Q: What does SevenNet-0 (machine-learned potential) give for Pb2SSe (R-3m)?
A: The bulk modulus is 45 GPa.